r2SCAN+rVV10 predicts that ZrRb₂SeS₂ (Cmcm) has a K/μ of 2.18, a longitudinal wave speed c_L of 3.43 km/s, a transverse speed of sound of 1.83 km/s, a mean sound velocity v_m of 2.04 km/s, a characteristic Debye temperature Θ of 193 K and a κ_ph,min of 0.40 W m-1 K-1.